Computed values

Q: What does r2SCAN+rVV10 give for C14H12Cl2F3NO5 (P1)?
A: The volume is 10 Å³ per atom.